3C-SiC, point defect $\mathrm{Te_{C}}$, charge +1, 1 unpaired electron
functional: DFT (PBEsol)
shortest Te–Si distance around Te (×4): 2.36 Å
k$_{stretch}$(Te–Si) for the 4 nearest Si atoms: 13.5 eV/Å²